Calculated properties

Task: estimate the rev-vdW-DF2 result for NO adsorbed on the Al/Cu-terminated (101) surface of θ-CuAl2.
Answer: ΔZPVE on adsorption 0.04 eV, adsorbate net charge from Bader charge analysis -2.48 e, ΔΦ (after minus before adsorption) at one adsorbate per 1.41 nm² 0.02 eV and highest-frequency harmonic mode of the adsorbate 625 cm-1

Task: estimate the rev-vdW-DF2 result for adsorbed CH3CHCH2 on Si/Ti-terminated Ti5Si3(0001) (remark: the program warned about an electronic state).
Answer: ΔZPVE on adsorption -0.02 eV, adsorbate net charge from Bader charge analysis -0.88 e, ΔΦ (after minus before adsorption) at one adsorbate per 1.44 nm² -0.13 eV and highest-frequency harmonic mode of the adsorbate 2992 cm-1

Task: estimate the rev-vdW-DF2 result for Ni(CO)4/NiAl(100) (Al-terminated) (remark: some starts fell apart, so it may be short-lived).
Answer: ΔZPVE on adsorption -0.03 eV, adsorbate net charge from Bader charge analysis -3.31 e, ΔΦ (after minus before adsorption) at one adsorbate per 1.0 nm² 0.49 eV and highest-frequency harmonic mode of the adsorbate 2036 cm-1